Compound	Symmetry	Case	Functional	Remark	Result	observed
Ni3Sn	P63/mmc	-	DFT (r2SCAN)	-	a 5.246 Å; c-axis length 4.206 Å; mass density 9.767 g/cm³; average nearest-neighbor distance 2.539 Å	a = 5.293, c = 4.243 Å (Mg3Cd type (D0_19), low-temperature form, Ni-rich limit of homogeneity range)
BaSrSn	F-43m	-	DFT (LDA)	-	calculated energy gap 0.2 eV	-
orthorhombic Y2Pt2Zn	Immm	-	PET-MAD-S 1.6 (machine-learned potential)	-	B0 105 GPa	-
orthorhombic RuRhPtAl3	Amm2	(001) biaxial strain, ε = +1.5%	DFT (r2SCAN)	-	wavenumber of the lowest-lying optical phonon at the Brillouin zone centre (negative if imaginary) 108.5 1/cm	-
monoclinic LuBiO4	C2/c	-	revPBE0+SOC	doubtful	calculated energy gap 3.3 eV	-
trigonal zinc titanium nitride	P3m1	-	B1WC	-	wavenumber of the lowest-lying optical phonon at the Brillouin zone centre (negative if imaginary) 76.86 1/cm	-
tetragonal CaCoMnGe2	I-4m2	-	LAK	doubtful: the run may have ended in a false, metastable or unconverged electronic or spin state	max. atomic spin moment ms 3.606 μ_B	-
Ti4AuCu	P4/mmm	-	OFR2	doubtful: it includes the strain energy of another functional's geometry	E_form -0.2 eV atom⁻¹	-
Sc3FeRh2	P4/mmm	-	optB88-vdW	-	net magnetic moment μ 0.0 μB per atom	-
monoclinic ordered Cd0.25Hg0.75O	Pm	(010) biaxial strain, ε = +1%	optB86b-vdW	-	strain-induced change in total energy 1.116 meV/atom; mean in-plane stress σ∥ (positive = tensile) 1.236 GPa	-
tetragonal LiAgAl2S4	I-4	with the lattice vectors of LiAgAl2Se4	MGGAC	-	calculated energy gap 3.2 eV	-
rhombohedral Ga7P2As3Sb2	R3m	-	PET-MAD-S 1.6 (machine-learned potential)	-	G_VRH 38.99 GPa; Young's modulus (Voigt–Reuss–Hill average) 96.73 GPa; elastic stiffness constant C11 118.1 GPa; elastic stiffness constant C12 35.70 GPa; elastic stiffness constant C13 29.38 GPa; elastic stiffness constant C33 134.0 GPa	-
cubic Au2Al	Fm-3m	-	r²SCAN-L	-	calculated energy gap 0.0 eV	Au2Al (phase not stated): band gap = 0 eV (metallic, no gap)
trigonal NaMgAuF6	P312	-	DFT-PBEsol	-	E_form -2.1 eV atom⁻¹	-
In3NP2	P63mc	-	PBEsol+D3(BJ)	doubtful: it includes the strain energy of another functional's geometry	E_form 0.0 eV atom⁻¹	-
triclinic Lu3AuO6	P-1	with the lattice vectors of Lu3CuO6	hybrid DFT (HSE06)	-	wavenumber of the lowest-lying optical phonon at the Brillouin zone centre (negative if imaginary) 83.88 1/cm	-
tetragonal Ti2V2Mn	I4/mmm	-	DFT-PBEsol	-	calculated energy gap 0.0 eV	-
lonsdaleite germanium	-	(11-20) biaxial strain, ε = +2.4%	Tersoff (force field)	-	wavenumber of the lowest-lying optical phonon at the Brillouin zone centre (negative if imaginary) 110.4 1/cm	-
tetragonal PbSiP2	I-42d	-	DFT-PBEsol	doubtful: the cell is unstable against strain in DFT	elastic stiffness constant C11 130.7 GPa; elastic stiffness constant C12 70.52 GPa; elastic stiffness constant C13 43.60 GPa; elastic stiffness constant C33 52.68 GPa; elastic stiffness constant C44 20.98 GPa	-
rhombohedral BaCaPBr	R-3m	-	DFT (LDA)	-	E_form -1.8 eV atom⁻¹	-
monoclinic CuBOSe	Cc	-	TASK	-	CBM effective mass 0.27 mₑ	-
Ga2AlPAs2	I-4m2	-	PET-OMat-S (machine-learned potential)	-	elastic stiffness constant C44 52.07 GPa; Poisson's ratio (Hill) 0.243; Vickers hardness predicted by an empirical model 6.220 GPa; vL (polycrystal) 5.354 km/s; speed of sound (shear waves, polycrystal) 3.120 km/s; elastic-constant Debye temperature TD 363.9 K	-
monoclinic CsRbAl2S4	C2	-2% [010] uniaxial strain	hybrid DFT (HSE06)	-	calculated energy gap 4.5 eV	-
tetragonal PtAgCu2	P4mm	-	DFT-PBEsol	-	mass density 13.16 g/cm³; average nearest-neighbor distance 2.540 Å; a 2.795 Å; average distance from the Pt site to its 12 nearest neighbors 2.739 Å	-